Simulation summary

Formula & Symmetry & System & lab value & Functional & Remark & Result \\
\hline
cubic V6PtIn & Pm-3 & Pt-site Pd (Pd_Pt), site fraction 1/4 & - & PBEsol & - & density of states within about 0.4 eV of the Fermi level 1.267 states/eV per atom \\
rhombohedral Au5Sn & R32 & Au-site Sb (Sb_Au) (next to 9 Au and 3 Sn), site fraction 1/20 & - & LDA & doubtful & density of states within about 0.4 eV of the Fermi level 0.285 states/eV per atom \\
cubic Mg4Hf4Cu3AgIn4 & P-43m & - & - & PBEsol & doubtful & density of states within about 0.4 eV of the Fermi level 0.429 states/eV per atom \\
monoclinic Ti3VMoC5 & Cm & - & - & rMS-RPBEl & - & density of states within about 0.4 eV of the Fermi level 0.347 states/eV per atom \\
orthorhombic RhCu2Al4 & Cmmm & Cu-site Ag (Ag_Cu), site fraction 1/8 & - & HSE12s & - & density of states within about 0.4 eV of the Fermi level 0.191 states/eV per atom \\
monoclinic Ti4CoAl3 & Cm & - & - & r2SCAN-L & - & density of states within about 0.4 eV of the Fermi level 0.925 states/eV per atom \\
FePd3 & C2/m & - & FePd3 (Cu3Au type, Pm-3m): ordered moment = 2.7 μB (for Fe) & HSE06 & - & density of states within about 0.4 eV of the Fermi level 0.398 states/eV per atom; spin polarisation near the Fermi level -49.57 %; largest spin moment on one atom 3.820 μB \\
tetragonal CaZrIr2 & P4/mmm & neutral missing Ca atom (v_Ca), 32-atom supercell & - & HSE06 & - & density of states within about 0.4 eV of the Fermi level 0.305 states/eV per atom \\
monoclinic Sc5SiS5 & C2/m & - & - & HISS & - & density of states within about 0.4 eV of the Fermi level 0.176 states/eV per atom \\
TaVPt6 & Pmm2 & - & - & OFR2 & - & density of states within about 0.4 eV of the Fermi level 0.714 states/eV per atom \\
tetragonal ScTi2Pt9 & P4/mmm & neutral H interstitial (H_i), 24-atom supercell & - & LAK & - & density of states within about 0.4 eV of the Fermi level 0.303 states/eV per atom \\
AuCu2InSn4 & P-3m1 & Pt substituting for Cu, 1 in 8 & - & SCAN & - & density of states within about 0.4 eV of the Fermi level 0.404 states/eV per atom \\
triclinic HfTi2VSi8 & P1 & neutral antisite vanadium on the Si sublattice (next to 2 Hf, 2 Si, 2 Ti and 2 V), 36-atom supercell & - & r²SCAN & - & density of states within about 0.4 eV of the Fermi level 0.368 states/eV per atom \\
tetragonal Sc3Co2Pd & P4/mmm & Co-site Ni (Ni_Co), site fraction 1/8 & - & r²SCAN & - & density of states within about 0.4 eV of the Fermi level 0.403 states/eV per atom; spin polarisation near the Fermi level 37.05 %; net spin moment of the cell 4.379 μB; largest spin moment on one atom 1.347 μB \\
cubic Sr2TiOsO6 & Fm-3m & neutral missing O atom (v_O), 40-atom supercell & - & HSE06 & doubtful: the run may have ended in a false, metastable or unconverged electronic or spin state & density of states within about 0.4 eV of the Fermi level 0.357 states/eV per atom \\
tetragonal Ca2Pt3CuGa4 & P-4m2 & Cu-site Ag (Ag_Cu), site fraction 1/4 & - & r2SCAN+D3(BJ)-ATM & - & density of states within about 0.4 eV of the Fermi level 0.450 states/eV per atom \\